[harmonic transition-state theory on rev-vdW-DF2] elementary step Si₂H₆* → 2 SiH₃* on a Mo₃Si(110) slab with Si termination and 3.0 CO/nm² precoverage, 1.35 nm² surface supercell (remark: this method missed its lab check on clean surfaces' barriers; an adsorbate has partly split): log10 of the rate constant of the forward reaction in s⁻¹ at 200 °C = 11.2, log10 of the rate constant of the forward reaction in s⁻¹ at 300 °C = 11.4, log10 of the rate constant of the forward reaction in s⁻¹ at 400 °C = 11.6
[harmonic transition-state theory on optB88-vdW//rev-vdW-DF2] Al(C₂H₅)F* → Al(C₂H₅)* + F* on Al/Ru-terminated RuAl(110) (remark: the same calculation in rev-vdW-DF2 missed its lab check on barriers): log10 of the rate constant of the forward reaction in s⁻¹ at 200 °C = 8.3, log10 of the rate constant of the forward reaction in s⁻¹ at 300 °C = 9.2, log10 of the rate constant of the forward reaction in s⁻¹ at 400 °C = 9.8, lg(k_rev/s⁻¹) at 300 °C, site-normalised, unit coverages = 13.1
[harmonic transition-state theory on rev-vdW-DF2] H transfer from adsorbed CH₂CCH₂ to the Mo/Si-terminated tetragonal MoSi₂(110) surface to give CH₂CCH* and H* (remark: this method missed its lab check on barriers): log10 of the rate constant of the forward reaction in s⁻¹ at 200 °C = 8.1, log10 of the rate constant of the forward reaction in s⁻¹ at 300 °C = 9.1, log10 of the rate constant of the forward reaction in s⁻¹ at 400 °C = 9.7, lg(k_rev/s⁻¹) at 300 °C, site-normalised, unit coverages = 9.1, common logarithm of the reaction probability per molecule striking the surface from the gas at 300 °C = 0.0
[harmonic transition-state theory on r2SCAN+rVV10//rev-vdW-DF2] ligand-dissociation step Co(cyclo[CCHCHCHCH])(CO)₂* ⟶ Co(CO)₂* + cyclo[CCHCHCHCH]* at the Co(0001) surface (remark: the same calculation in rev-vdW-DF2 missed its lab check on barriers; a ligand is bound by another atom than usual; its magnetic state may differ from rev-vdW-DF2's; an adsorbate's ring lies on the surface, and has nearly left its metal): log10 of the rate constant of the forward reaction in s⁻¹ at 200 °C = 3.6, log10 of the rate constant of the forward reaction in s⁻¹ at 300 °C = 5.2, log10 of the rate constant of the forward reaction in s⁻¹ at 400 °C = 6.3